Calculations on monoclinic HfNbPt2S8 in P2/m with rev-vdW-DF2 yield a mean distance from the Nb site to its 6 nearest neighbours of 2.490 Å.
Calculations on trigonal AlGa2N2P in P3m1 with DFT-LDA yield a density of states within about 0.2 eV of the Fermi level of 0.059 states/eV per atom.
With PET-OMAD-S (machine-learned potential), we obtain for MgHg2S2Se in I4mm a lowest optical phonon at the zone centre (negative if imaginary) of 32.52 cm⁻¹.
With DFT (PBEsol), we obtain for CdTiBr6 in R-3 a median energy of the optical transitions of 3.376 eV.
Calculations on K2CaBr4 in I4/mmm with rMS-RPBEl yield a hole mass (harmonic mean over directions) of 2.406 m_e.
Calculations on orthorhombic In2Al2PAs3 in Cmm2 ((001) plane strained biaxially by +1.5%) with PBEsol+D3(BJ) yield an energy relative to the unstrained cell of 2.918 meV/atom and a mean in-plane stress, positive in tension of 1.344 GPa.
With PET-OMat-S (machine-learned potential), we obtain for tetragonal Ni3GeTe4 in I-42m (remark: without LO-TO splitting) a highest zone-center phonon of 223 cm⁻¹.
Calculations on Pt3S4 in C2/m with vdW-DF-cx yield a density of states within about 0.2 eV of the Fermi level of 0.404 states/eV per atom.
With SOGGA, we obtain for rhombohedral Ga5Al2P3Sb4 in R3m a volume of 25 Å³ per atom.
With SevenNet-l3i5 (machine-learned potential), we obtain for hexagonal Hf3C2Sb in P6_3/mmc ((0001) plane strained biaxially by +0.75%) a volume of 16 Å³ per atom.
With DD-RSH-CAM, we obtain for monoclinic Sr2Al3GaSe8 in Pm (in the unit cell of Ba2Al3GaSe8) a calculated band gap of 4.2 eV.
With DFT (PBEsol), we obtain for tetragonal Nb5CrMn4 in P4/mmm ((001) plane strained biaxially by -3%) a density of states within about 0.2 eV of the Fermi level of 0.624 states/eV per atom, a largest spin moment on one atom of 0.000 μB, an energy relative to the unstrained cell of 41.02 meV/atom and a mean in-plane stress, positive in tension of -15.89 GPa.
Calculations on orthorhombic TaMnNi5Rh in Pmmm (under uniaxial strain of +1.6% in the [010] direction) with r2SCAN meta-GGA yield a longest distance from Mn to its first shell of neighbours of 2.609 Å and a mean transverse strain of -0.468 %.
With PET-OMat-S (machine-learned potential), we obtain for rhombohedral PbHfS3 in R3m an energy relative to the Pm-3m structure of -112.2 meV/atom.
With r2SCAN meta-GGA, we obtain for Ta3Ni in Pm-3n (on the lattice of Ta3Ru) (remark: doubtful: the average over energy may be far from the value at the Fermi level itself, and can even change the other way) a density of states within about 0.2 eV of the Fermi level of 0.948 states/eV per atom.
Calculations on tetragonal Pt3AgCd2 in P4/mmm with PET-OMAD-S (machine-learned potential) yield a bulk modulus of 165 GPa.